Simulation summary

ZrHfSe4 (C2/c) | r2SCAN+rVV10 | ρ_calc 6.07 g/cm³ | E_hull (compound itself excluded from the hull) 30 meV atom⁻¹ | cohesive energy (E_coh) 5.44 eV atom⁻¹
scheelite-type LaAsO4 | DFT-r2SCAN | ρ_calc 5.77 g/cm³ | E_hull (compound itself excluded from the hull) 8 meV atom⁻¹ | cohesive energy (E_coh) 5.63 eV atom⁻¹
GaSi3C3N (Pm) | DFT-r2SCAN | ρ_calc 4.03 g/cm³ | E_hull (compound itself excluded from the hull) 48 meV atom⁻¹ | cohesive energy (E_coh) 5.96 eV atom⁻¹
Ta2Te3 (R-3m) | DFT-r2SCAN | ρ_calc 9.52 g/cm³ | E_hull (compound itself excluded from the hull) 249 meV atom⁻¹ | cohesive energy (E_coh) 4.72 eV atom⁻¹